{"compound": "NH2 on the (321) surface of molybdenum precovered with 2.7 CH2CHCH2 species per nm²", "system": "cell cross-section 1.11 nm^2", "method": "rev-vdW-DF2", "shortest bond from adsorbate N to surface Mo [Å]": 2.16, "longest N-H bond length within the adsorbate [Å]": 1.03}